[rev-vdW-DF2] clean TiN(100) surface, ordered monolayer of the phosphonic acid C12H27O3P (R-PO(OH)2 → RPO3H* + ½ H2, R = dodecyl), surface density 4.48 molecules per nm², 2 in each cell (remark: this kind of calculation missed its lab check): monolayer thickness (from the uncoated surface's top atom to the molecules', not counting H) = 15.2 Å
[rev-vdW-DF2] bare Mo(110), ordered monolayer of the carboxylic acid C11H5F17O2 (R-COOH → RCOO* + ½ H2, R = 1H,1H,2H,2H-perfluorodecyl), 2.38 molecules per nm², 1 per cell (remark: this kind of calculation missed its lab check; a carboxylate has bent over, and binds through its carbon too): monolayer thickness (from the uncoated surface's top atom to the molecules', not counting H) = 11.0 Å
[rev-vdW-DF2] clean α-Al2O3(0001) surface, ordered monolayer of the phosphonic acid C2H7O3P (R-PO(OH)2 → RPO3H* + H*, R = ethyl, H* on a surface anion), surface density 5.11 molecules per nm², 1 in each cell (remark: this kind of calculation missed its lab check; protons moved, so the layer isn't quite the equation's product; includes a rearrangement of the surface): monolayer thickness (from the uncoated surface's top atom to the molecules', not counting H) = 5.0 Å
[rev-vdW-DF2] Cu(111) (clean surface), ordered monolayer of the phosphonic acid C11H23O3P (R-PO(OH)2 → RPO3H* + ½ H2, R = undec-10-enyl), surface density 4.55 molecules per nm², 1 in each cell (remark: this kind of calculation missed its lab check): monolayer thickness (from the uncoated surface's top atom to the molecules', not counting H) = 14.3 Å
[rev-vdW-DF2] adsorbate-free anatase TiO2(101), ordered monolayer of the carboxylic acid C13H26O2 (R-COOH → RCOO* + H*, R = dodecyl, H* on a surface anion), surface density 3.45 molecules per nm², 2 in each cell (remark: this kind of calculation missed its lab check): monolayer thickness (from the uncoated surface's top atom to the molecules', not counting H) = 11.2 Å
[rev-vdW-DF2] W(110) (clean surface), ordered monolayer of the alkyne C8H6 (R-C≡CH → RCC* + ½ H2, R = phenyl), surface density 3.54 molecules per nm², 1 in each cell (remark: this kind of calculation missed its lab check): monolayer thickness (from the uncoated surface's top atom to the molecules', not counting H) = 5.3 Å
[rev-vdW-DF2] bare monoclinic WO3(001) substrate, ordered monolayer of the carboxylic acid C13H10O2 (R-COOH → RCOO* + H*, R = biphenyl-4-yl, H* on a surface anion), surface density 3.69 molecules per nm², 2 in each cell (remark: this kind of calculation missed its lab check; protons moved, so the layer isn't quite the equation's product): monolayer thickness (from the uncoated surface's top atom to the molecules', not counting H) = 7.5 Å
[rev-vdW-DF2] Ta(110) (clean surface), ordered monolayer of the phosphonic acid C12H27O3P (R-PO(OH)2 → RPO3H* + ½ H2, R = dodecyl), surface density 4.35 molecules per nm², 1 in each cell (remark: this kind of calculation missed its lab check): monolayer thickness (from the uncoated surface's top atom to the molecules', not counting H) = 15.5 Å
[rev-vdW-DF2] clean Cu2O(111) surface, ordered monolayer of the amine C4H11N (R-NH2 → RNH2*, R = butyl), surface density 4.84 molecules per nm², 3 in each cell (remark: this kind of calculation missed its lab check; a non-stoichiometric surface may be more stable; not every molecule is bonded to the surface; includes a rearrangement of the surface): monolayer thickness (from the uncoated surface's top atom to the molecules', not counting H) = 5.8 Å
[rev-vdW-DF2] Au(111) (clean surface), ordered monolayer of the phosphonic acid C8H19O3P (R-PO(OH)2 → RPO3* + H2, R = octyl), surface density 3.92 molecules per nm², 2 in each cell (remark: this kind of calculation missed its lab check; without the herringbone reconstruction): monolayer thickness (from the uncoated surface's top atom to the molecules', not counting H) = 10.3 Å
[rev-vdW-DF2] α-SiO2(0001) (quartz) bearing 9.7 geminal Si-OH groups per nm², ordered monolayer of the silanetriol C6H7F9O3Si (O-H* + R-Si(OH)3 → O-Si(OH)2R* + H2O, R = 1H,1H,2H,2H-perfluorohexyl), surface density 2.44 molecules per nm², 1 in each cell (remark: this kind of calculation missed its lab check; the silanes aren't cross-linked): monolayer thickness (from the uncoated surface's top atom to the molecules', not counting H) = 6.9 Å
[rev-vdW-DF2] bare monoclinic HfO2(-111) substrate, ordered monolayer of the phosphonic acid C12H27O3P (R-PO(OH)2 → RPO3H* + H*, R = dodecyl, H* on a surface anion), surface density 4.58 molecules per nm², 2 in each cell (remark: this kind of calculation missed its lab check; a proton has passed between the heads, so the equation gives their average form): monolayer thickness (from the uncoated surface's top atom to the molecules', not counting H) = 14.8 Å
[rev-vdW-DF2] bare Ru(0001), ordered monolayer of the phosphonic acid C4H11O3P (R-PO(OH)2 → RPO3* + H2, R = butyl), 3.17 molecules per nm², 1 per cell (remark: this kind of calculation missed its lab check): monolayer thickness (from the uncoated surface's top atom to the molecules', not counting H) = 5.3 Å
[rev-vdW-DF2] bare Co(0001), ordered monolayer of the amine C18H39N (R-NH2 → RNH2*, R = octadecyl), 4.76 molecules per nm², 1 per cell (remark: this kind of calculation missed its lab check): monolayer thickness (from the uncoated surface's top atom to the molecules', not counting H) = 21.3 Å